Formula	Case	Method	Remark	ΔZPVE (solid → vapor) [kJ/mol]
formation of one gas-phase Zn$_{2}$Cl$_{4}$ molecule from 2 formula units of solid ZnCl$_{2}$	framework structure, space group Pna21, 4 formula units per primitive cell	rev-vdW-DF2	this method missed its lab check on differences between like compounds	-3.5